Within HSE06@PBE, cubic Li2S(110) surface (4.0 Å thick) is found to have a theoretical E_g of 4.33 eV.